Compound, Space group, Case, Theory, Result
KPbPS4, Pnma, (100) surface, r²SCAN+rVV10, surface energy 0.2 J/m^2
Ir7Sc4Ge6, "Im-3m, cubic", -, r²SCAN, "r2SCAN plasma frequency 2.60 eV; line resistivity at 8 nm linewidth and 300 K (square cross-section, r2SCAN) 76.5 μΩ-cm; phonon-limited resistivity at 77 K from the Ziman formula (r2SCAN) 8.24 μΩ-cm; Drude momentum relaxation time at room temperature calculated with r²SCAN 13.2 fs; r2SCAN phonon-limited TCR at room temperature 0.364 % per K; ratio of the largest to the smallest principal resistivity calculated with r2SCAN 1.00"
Sn2Tl2S5, "C2/c, monoclinic", -, r²SCAN+rVV10, bulk elastic modulus 35 GPa
ZnSc4, "C2/m, monoclinic", -, r²SCAN, bulk elastic modulus 62 GPa
Cu3AsSe3S, "Cm, monoclinic", -, r²SCAN, E_f -0.2 eV atom⁻¹
Al10Fe2Lu, "Cmcm, orthorhombic", -, r²SCAN, density 4.72 g/cm^3; energy relative to competing phases -6 meV per atom; crystal binding energy relative to isolated atoms 4.10 eV atom⁻¹; N(EF) 0.28 per eV per atom
InKTe2, "I4/mcm, tetragonal", -, perturbation theory (r²SCAN), electronic dielectric constant supplied to AMSET 6.8
Ru2CaC2, "Fddd, orthorhombic", -, r²SCAN, degree of cancellation of the positive thermal expansivity contribution by negative-γ phonon modes at room temperature (r2SCAN meta-GGA) 0.00 %; mean linear thermal expansion coefficient at room temperature within the full quasi-harmonic approximation (r2SCAN) 5.8 ×10⁻⁶ K⁻¹
Mg2SrP2, "P-3m1, trigonal", -, G0W0 with spin-orbit coupling, calculated band gap 2.6 eV
Sc5As2Se4, "C2/m, monoclinic", -, anisotropic Eliashberg theory in r²SCAN, "Tc (anisotropic Eliashberg, r2SCAN) 0.0 K"
CaV4O9, P4/n, -, r²SCAN+U, bulk elastic modulus 65 GPa
TiPdF6, "R-3, rhombohedral", -, HSE, calculated minimum direct band gap 4.15 eV; calculated Eg (with SOC) 4.02 eV